First-principles data

Task: estimate the HSE06+D3(BJ) result for AgTa2F12 (space group P-1) (remark: doubtful: it includes the strain energy of another functional's geometry).
Answer: energy of formation -2.8 eV/atom

Q: What does PET-OMat-S (machine-learned potential) give for BiTeSeCl4 (space group P-1) (remark: doubtful: it includes the strain energy of another functional's geometry)?
A: The energy of formation is -0.8 eV/atom.